Computed values

Compound; Symmetry; Method; Result
Pt₃Ag; Pmmm, No. 47; LDA; formation energy 0.04 eV/atom
VMoIrAu; Pmmm; HSE06; theoretical band gap 0.00 eV